First-principles data

## trigonal In$_5$AlN$_4$As$_2$ (P3m1, #156)
DFT-LDA results
near-Fermi-level density of states (DOS, window half-width ≈ 0.4 eV): 0.170 states/eV per atom

## tetragonal In$_2$Ga$_2$BAs$_5$ (I$\bar{4}$m2, #119)
PET-MAD-S 1.6+D3(BJ) (machine-learned potential) results
min. optical phonon freq. at Γ (imag. as negative): 47.56 cm^-1

## cubic MgHfNi$_4$ (F$\bar{4}$3m, #216)
N12 results
near-Fermi-level density of states (DOS, window half-width ≈ 0.4 eV): 0.725 states/eV per atom

## orthorhombic CaPtP (Pmc2$_1$, #26), (110) surface, 7.7 Å slab
HSE06 hybrid DFT results
remark: doubtful: it includes the strain energy of another functional's geometry
surface formation energy: 1.35 J/m2

## orthorhombic MnPt$_2$Zn$_8$ (Immm, #71), (010) surface, 10.5 Å slab
r2SCAN+rVV10 results
remark: not the ground state
surface formation energy: 1.19 J/m2

## LaPdGeN (P4/nmm), (100) surface, 5.9 Å film
vdW-DF-cx results
remark: doubtful: it includes the strain energy of another functional's geometry
surface formation energy: 1.39 J/m2

## hexagonal TiNb$_2$N$_3$ (P$\bar{6}$m2, #187)
r2SCAN meta-GGA results
near-Fermi-level density of states (DOS, window half-width ≈ 0.4 eV): 0.352 states/eV per atom

## Y4CTe2 (C2/m), (001) surface, 14.6 Å film
PET-OMAD-S (machine-learned potential) results
surface formation energy: 0.52 J/m2